Calculated properties

Task: estimate the PBE0@PBE result for ordered Ge0.25Si0.75 (Pmm2) (+1% biaxial strain in the (100) plane ({110} of the parent cubic lattice)).
Answer: calculated largest Eg near the Fermi energy 1.429 eV and calculated energy gap between occupied and unoccupied states 1.429 eV

Q: What does GGA-PBE give for Ga2InN3 (P63mc)?
A: The calculated largest Eg near the Fermi energy is 0.446 eV and the calculated energy gap between occupied and unoccupied states is 0.446 eV.